Q: What does PET-OMAD-S (machine-learned potential) give for Ba2SrAs2 (P-3m1, No. 164) (+0.75% biaxial strain in the (0001) plane)?
A: The E(ε) − E(0) is 0.827 meV/atom and the average in-plane stress (σxx + σyy)/2 (tensile > 0) is 0.501 GPa.

Task: estimate the r²SCAN+SOC result for Sc2RuCd2 (I4/mmm, No. 139) (on the lattice of Sc2RuZn2).
Answer: density of states N(E) averaged over approximately EF ± 0.2 eV 0.354 states/eV per atom